1. amorphous phase of SiO2, reaction Si-O + HBr → Si-Br + H-O of one molecule with one Si-O bond, at one 1.61 Å bond picked as typical, with the attacked Si bonded to 4 O, and the leaving O to 2 Si at an angle of 158° to the bond, with the molecule beside it, before it reacts: r²SCAN+rVV10 (remark: a learned potential made the glass) Si(attacked)–O(leaving) distance 1.61 angstrom, Si–Br distance (attacked atom to the molecule's Br) 6.40 angstrom, distance of the transferred hydrogen atom from the molecule's bromine atom 1.43 angstrom, O···H distance (leaving atom to transferred atom) 4.29 angstrom
2. an extra Co atom in amorphous GeSe2, charge 0, mean over cells' lowest sites: DFT (r2SCAN) (remark: not checked against measurements; a learned potential made the glass; the guest binds to a flaw of the glass in some cells) solution energy referenced to bulk Co -0.39 eV, formation energy with μ_Co set to the energy of an isolated Co atom -5.01 eV
3. polar o-HfO2 with 50% of the cations replaced by Zr, stress-free, one quasi-random Hf16Zr16O64 cell, single domain, axis 1 the long one and 3 along the polarization as counted from fluorite: r²SCAN+rVV10 (remark: not checked against measurements) elastic modulus C44 93 GPa, elastic modulus C55 95 GPa, elastic modulus C66 135 GPa
4. InGaZnO4 (P2/m), Tc on Ga's site, Ga and Zn ordered in rows, charge +2, spin 1, about Cs symmetry, nucleus: In with 6 O at 2.15 to 2.31 Å, 3.67 Å from the atom with the most spin: hybrid DFT (HSE06) (remark: the isotropic part lacks core polarization) Fermi contact hyperfine parameter a of ¹¹⁵In 11.7 MHz, ¹¹⁵In dipolar hyperfine coupling T (A∥ = A_iso + 2T) 1.86 MHz
5. 4H-SiC(11-20) with an overlayer of SiO2, interstitial C (charge 0; 4.7 Å into the amorphous SiO2 from the interface; nearest its centre are C at 0.0 Å, O at 1.2 Å and Si at 1.9 Å) in a stack: PBEsol on HSE06 geometries (remark: atoms' shifts narrowly missed their lab check; one small model of the interface) defect-induced initial-state O 1s binding-energy shift averaged over 3 atoms 2.9 Å from the defect center (higher-valued of 2 site types at that distance) 0.15 eV, average initial-state O 1s BE shift due to the defect for 2 atoms 3.0 Å from its center 0.17 eV, average initial-state Si 2p BE shift due to the defect for 2 atoms 3.3 Å from its center 0.04 eV, change in initial-state Si 2p binding energy caused by the defect at one atom 3.6 Å from its centre 0.10 eV, change in initial-state O 1s binding energy caused by the defect at one atom 4.1 Å from its centre -0.12 eV, change in initial-state Si 2p binding energy caused by the defect at one atom 4.1 Å from its centre 0.04 eV
6. gas-phase dissociative electron attachment e⁻ + ZnH(OEt) → Zn(OEt) + H⁻: PBE0-D3(BJ)//ωB97X-D3(BJ) (remark: not checked against measurements) thermodynamic energy threshold E_thr at 0 K 2.72 eV
7. dimerized 2×1 (100) surface of Si0.5Ge0.5 with one hydrogen atom chemisorbed on each dimer atom, band of the symmetric N-C stretch of CH3 bonded to N (mixed with the rock of CH3 bonded to N; 3 modes per cell) at the reacting site after the step Si-H* + Hf(NMe2)4 → Si-Hf(NMe2)3* + HNMe2, 1.2 nm² cell: DFT (PBEsol) (remark: one random arrangement of the alloy; the product may have lower forms) mean length of the bonds involved in the stretch 1.446 angstrom
8. HCN adsorbed on the Ru(0001) surface: rev-vdW-DF2 minimum bond length from adsorbed-species carbon to surface ruthenium 2.19 angstrom, minimum bond length from adsorbed-species nitrogen to surface ruthenium 2.05 angstrom, length of the C–H bond in the adsorbed state 1.10 angstrom, length of the C–N bond in the adsorbed state 1.36 angstrom
9. gas-phase dissociative ionization e⁻ + AlCl(NMe2)2 → AlCl(NMe2)⁺ + NMe2 + 2 e⁻: B2GP-PLYP-D3(BJ)//ωB97X-D3(BJ) (remark: not checked against measurements) thermodynamic energy threshold E_thr at 0 K 10.95 eV
10. superlattice built from repeated rutile TiO2/ZrO2 (001) bilayers, 3 and 1 cation planes in turn, stress-free, space group Imma, the ideal rutile cell's axes a ≤ b, single domain at 0 K and fixed strain: r²SCAN+rVV10 with PBEsol's Born charges and ε∞ (remark: this method missed its lab check; undoped rutile TiO2 comes out much too soft) out-of-plane dielectric constant between fields of ±1 MV/cm 197, ΔP⊥ at an out-of-plane field of 1 MV/cm 17.39 μC cm⁻², stored energy density U at 1 MV/cm along the stacking direction 7.55 J/cm³
11. diamond cubic Si (Fd-3m), Zn on Si's site, charge -1, spin 1/2, about Cs symmetry, nucleus: Si with 4 Si at 2.36 Å, 7.73 Å from the atom with the most spin, mean of 2 alike: PBEsol on HSE06 geometries net spin within the atom's Voronoi cell 0.012 electrons
12. gaseous Ir(thd)⁻, doublet, anion of: (2,2,6,6-tetramethyl-3,5-heptanedionato)iridium: PBE0-D3(BJ)//ωB97X-D3(BJ) (remark: a ground state's spin is unsure) electronic spin-state splitting E_quartet − E_doublet 0.08 eV
13. m-HfO2, oxygen divacancy (V_O–V_O), charge -3, spin 1/2, on the O site with 4 Hf at a mean 2.20 Å and the O site with 4 Hf at a mean 2.20 Å, about Ci symmetry, nucleus: O with 3 Hf at 2.03 to 2.12 Å, 5.14 Å from the atom with the most spin, mean of 2 alike: hybrid DFT (HSE06) principal component of A(¹⁷O) with the smallest absolute value -2.04 MHz, ¹⁷O principal hyperfine coupling constant (middle by magnitude) -2.33 MHz, principal component of A(¹⁷O) with the largest absolute value -4.01 MHz, A_iso^core(¹⁷O) 0.21 MHz
14. the gas-phase reaction Sn(iPr)(NMe2)3 → Sn(NMe2)3 + iPr: ωB97M-V//PBE0-D3(BJ) bond-breaking enthalpy at 298 K 236.8 kJ mol⁻¹, ΔG (298 K, 1 bar) 178 kJ mol⁻¹, ΔG (500 K, 1 bar) 136 kJ mol⁻¹, ΔG (700 K, 1 bar) 94 kJ mol⁻¹
15. amorphous In-Ga-Zn oxide (In:Ga:Zn = 1:4:1), Ga atom (neighbours O at 1.86, 1.88, 1.88, 2.10 and 2.12 Å; nearest metal Ga at 2.88 Å; 5.93 Å from the defect) at an O vacancy holding one H (charge 0; as H on metal; the missing O was bonded to 2 Ga; nearest metals Ga at 1.8 Å, Ga at 2.5 Å, Zn at 2.7 Å, Ga at 2.8 Å and Zn at 3.0 Å): LAK on r²SCAN geometries (remark: not checked against measurements; a learned potential made the glass; the isotropic part lacks core polarization; this form is never the stable one in HSE06) ⁶⁹Ga Fermi-contact hyperfine constant 68.0 MHz, ⁶⁹Ga hyperfine tensor principal component with the smallest absolute value 65.3 MHz, principal ⁶⁹Ga hyperfine coupling constant of intermediate magnitude 65.5 MHz, principal ⁶⁹Ga HFCC (largest in magnitude) 73.4 MHz
16. amorphous oxide with a metal composition of In:Ga:Zn = 1:3:2, O atom (bonded to 2 Ga and 1 Zn; 3.11 Å from the defect) at interstitial H (charge -1; as a hydroxyl; nearest metals Ga at 2.5 Å, Zn at 2.5 Å, Ga at 2.6 Å, In at 3.0 Å and Zn at 3.4 Å): HSE06 on r²SCAN geometries (remark: such values missed their lab check; a learned potential made the glass; metals trap two of the electrons, and in HSE06 such forms are almost never as stable as charge +1) oxygen-17 quadrupolar coupling C_Q 5.46 MHz
17. α-Al2O3, F–C defect pair (F_O–C_Al), charge +2, C1 symmetry, atom: the defect's F, with 3 Al as neighbours: DFT (r2SCAN) largest principal self-force constant with all other atoms frozen 15.4 eV/Å², self-force constant along the middle principal axis with the rest of the lattice frozen 9.39 eV/Å², on-site force constant along the softest direction (all other atoms fixed) 6.59 eV/Å²
18. wet-etch step in which HF and H3O⁺ in water jointly break the B-O bond of the B2O3 cluster model B(OH)2-OB(OH)2, 3 further explicit waters, etchant at 1 mol/L, its parts already together, associative path: LC-ωPBE-D3(BJ)/SMD//B3LYP-D4 (remark: this method missed its lab check; in ωB97M-V/SMD it lies below a neighboring minimum, so is no barrier from that side) Gibbs free energy of TS2 (2 H transfers) relative to the separated reactants at 25 °C 20.0 kJ mol⁻¹
19. Ge (Fd-3m), in uniaxial strain normal to (100), lateral lattice held: DFT (r2SCAN) length of the most stretched Ge–Ge bond at 33% tensile strain 2.757 angstrom, length of the most stretched Ge–Ge bond at 36% tensile strain 2.787 angstrom, length of the most stretched Ge–Ge bond at 39% tensile strain 2.816 angstrom
20. isolated system of one neutral sulfur atom and one neutral zirconium atom, lowest electronic state found, spin-unrestricted: scalar-relativistic r²SCAN number of excess majority-spin electrons at a distance of 0.5 Å 0.00, number of excess majority-spin electrons at a distance of 0.6 Å 0.00, number of excess majority-spin electrons at a distance of 0.7 Å 0.00, number of excess majority-spin electrons at a distance of 0.8 Å 0.00, number of excess majority-spin electrons at a distance of 0.9 Å 0.00, number of excess majority-spin electrons at a distance of 1 Å 2
21. amorphous InGaO_x (In/Ga = 1/5), O atom (bonded to 4 Ga; 2.85 Å from the defect) at an O vacancy holding two H (charge +2; as one H on metal and a hydroxyl; the missing O was bonded to 1 In and 3 Ga; nearest metals Ga at 1.9 Å, Ga at 2.2 Å, Ga at 2.3 Å, In at 2.5 Å and Ga at 3.6 Å): HSE06 on r²SCAN geometries (remark: such values missed their lab check; a learned potential made the glass) oxygen-17 quadrupolar coupling C_Q -4.40 MHz
22. H atom transfer from adsorbed CHOH to the Si-terminated (112) surface of tetragonal MoSi2, leaving COH*: harmonic transition-state theory on rev-vdW-DF2 (remark: this method missed its lab check on barriers) log10 of the reverse rate coefficient in s⁻¹ per surface site at 300 °C, for unit coverages of the reacting species 3.6
23. GeAsSe (Pnna), C on Se's site: DD-RSH-CAM (remark: this charge state isn't settled) shortest C–Ge separation, defect charge +1 1.93 angstrom, displacement of C from the lattice site in charge state +1 1.41 angstrom, shortest C–Ge separation, defect charge 0 1.94 angstrom, displacement of C from the lattice site in charge state 0 1.26 angstrom, shortest C–As separation, defect charge -1 1.95 angstrom, displacement of C from the lattice site in charge state -1 1.21 angstrom
24. gas-phase reaction Hf(MeCp)2(CH3)2 + Si(O)(OSiH3)2 → Hf(OSi(CH3)(OSiH3)2)(MeCp)2(CH3), second reactant: a molecular model of a silanone, which is an Si=O; surface modeled: silica: PW6B95-D3(BJ)//ωB97X-D3(BJ) (remark: not checked against measurements) ΔHr(T = 298 K) -403.3 kJ mol⁻¹
25. reactant complex of the gas-phase reaction Ru(tmm)(CO)2 + SiH(OSiH3)3 → RuH(Si(OSiH3)3)(tmm)(CO)2, singlet; second reactant: a molecular model of a hydride; surface modeled: silica; tmm: trimethylenemethane: PBE0-D3(BJ)//ωB97X-D3(BJ) (remark: not checked against measurements) enthalpy relative to the separated reactants at 298 K -128.0 kJ mol⁻¹
26. InP, Se incorporated on the P sublattice (Se_P), charge +1, no free-carrier scattering: PBEsol (partly with r²SCAN force constants) + T-matrix and Boltzmann transport (remark: the same calculation in r2SCAN missed its lab check on dopants that give free carriers; the defect's scattering is probably a little low) defect concentration giving ΔκL/κL,0 = −10% at 300 K 7.3e+18 per cm³, defect concentration giving ΔκL/κL,0 = −50% at 300 K 1.6e+20 per cm³
27. Si3H8 on the Si-precovered (9.6 atoms nm⁻²), Si-terminated tetragonal WSi2(112) surface, 1.24 nm² cell: rev-vdW-DF2 (remark: this method missed its lab check on clean surfaces) binding energy to the surface (negative if bound) -0.79 eV, change in E_ads with respect to the pristine surface (positive = less strongly bound) -0.24 eV
28. cubic Laves phase Al2Lu (Fd-3m), (111) top surface, current in that plane and perpendicular to [10-1], single crystal with fully diffuse surfaces: r²SCAN + a Boltzmann size-effect model (remark: not checked against measurements; its bulk resistivity comes from a calculation that missed its lab check) resistivity of a 5 nm wide square wire at 295 K 50.2 uOhm cm, resistivity of a 10 nm wide square wire at 295 K 35.1 uOhm cm, resistivity of a 20 nm wide square wire at 295 K 27.5 uOhm cm
29. CF3C(O)CC(O)CF(O)O adsorbed on Cu(111): rev-vdW-DF2 (remark: this method missed its lab check) formation energy referenced to gas-phase H2O, CH4, HF and H2 10.93 eV
30. anatase TiO2 with 2 Al for Ti and 1 O vacancy in 16 formula units, one quasi-random cell, stress-free, space group P1, the ideal anatase cell's axes a ≤ b, single domain at 0 K and fixed strain: r²SCAN+rVV10 with PBEsol's Born charges and ε∞ (remark: this method missed its lab check) secant permittivity along b between ±1 MV/cm 41.6, change in b-axis polarization from 0 to 1 MV/cm, for the stiffer sign of the field 3.57 μC cm⁻², Wst (1 MV/cm, E ∥ b, stiffer sense) 1.78 J/cm³, induced polarization ΔP at E = 1 MV/cm in the more polarizable sense of b 3.61 μC cm⁻², dielectric energy density at 1 MV/cm applied in the more easily polarised sense of the b axis 1.81 J/cm³
31. an interstitial O2 molecule in amorphous Ga2O3, at a site beside a void where it rests at charge 0 as a triplet O2 molecule, with O bonded to no metal, and O bonded to no metal: HSE06 (relaxed in HSE06) (remark: a learned potential made the glass; not checked against measurements, and a related check on crystals missed; one site in one model) Ec − ε(0/2-) 0.98 eV, Ec − ε(0/-) 0.94 eV, Ec − ε(-/2-) 1.02 eV
32. unsupported w-AlN(0001) film (P6_3mc, 4 cation layers), 2×2 cell, with 3 × (F⁻ added on the positive face and H⁺ added on the negative face) per 33 Å² cell: one-shot HSE06 on r²SCAN+rVV10 orbitals and geometries (remark: not checked against measurements; rough, as the bare film leaves this phase) reaction energy relative to the bare film per pair of charges added to the surfaces, with uptake of HF (negative if favorable) -3.120 eV